## surface reaction CF$_3$C(O)O_ads → CF$_2$C(O)O_ads + F_ads on single-crystal Cu(111)
harmonic transition-state theory on RPBE//rev-vdW-DF2 results
log10 of the forward rate constant in s⁻¹ (200 °C): -4.0
log10 of the forward rate constant in s⁻¹ (300 °C): -1.0
log10 of the forward rate constant in s⁻¹ (400 °C): 1.1
log10 of the backward rate constant in s⁻¹ (300 °C, per site at unit coverages): 10.2

## gas-phase reaction Ge2H6 + H2O → GeH3(OH) + GeH4
PBE0-D3(BJ) results
remark: not checked against measurements; the barrier from the reactants' complex may be much higher
activation enthalpy at 298 K (one step, from separated reactants): 181.1 kJ/mol
activation entropy at 298 K and 1 bar (one step, from separated reactants): -125 J/(mol K)

## SiOCH, modeled as methylated amorphous SiO$_2$ with 2.8 Si-CH$_3$ and 1.4 OH per nm², reaction BuNH2 → C4H10N* + H* (by N-H scission, opening one of the surface's Si-O bonds; BuNH2 = butylamine), 1.45 nm² cell, gas at 10 Pa
transition-state theory on optB88-vdW//r²SCAN+rVV10 results
remark: r2SCAN+rVV10 missed its lab check on sticking probabilities; a lower path may exist; one patch of a glass that a learned potential made; the slab may have a lower form; with estimated vibrations
log10 of the rate constant of the reaction from the adsorbed state in s⁻¹ (250 °C): -2.4

## the gas-phase reaction In(OiPr) → InH + Me2CO
transition-state theory on CCSD(T)//ωB97M-V results
remark: not checked against measurements; the saddle lies below the separated products
log10 of the high-pressure rate constant in s⁻¹ (200 °C): -1.3
log10 of the high-pressure rate constant in s⁻¹ (300 °C): 1.2
log10 of the high-pressure rate constant in s⁻¹ (400 °C): 3.0